Calculated properties

| formula | system | method | remark | d_min(Rh–Rh) [Å] | longest Rh–Rh bond length [Å] | surface–adsorbate Rh–O bond length [Å] |
|---|---|---|---|---|---|---|
| bare Rh(111) surface | surface Rh atom (bonded to 9 Rh, and to O of the adsorbate; level with the adsorbate-free surface's top heavy atom; one of 3 alike) beside the adsorbed product of the step H2O → OH* + H* (H2O dissociates at a bond to H), areal coverage of 1.01 per square nanometer | r2SCAN+rVV10 | the product may have lower forms | 2.61 | 2.75 | 2.14 |